Task: estimate the rev-vdW-DF2 result for Nb(110) with P at the transition state for inward diffusion (1.6 P atoms/nm², between the most stable surface site and the most stable site 2.15–4.3 Å below the surface).
Answer: height of P above the clean surface's top atoms -1.72 Å, distance from P to the nearest Nb 2.27 Å and Bader charge of P -1.27 e